PET-MAD-S 1.6 (machine-learned potential) predicts that Hf<sub>3</sub>S<sub>4</sub> (space group C2/m) has a formation energy from the elements of -1.7 eV atom⁻¹.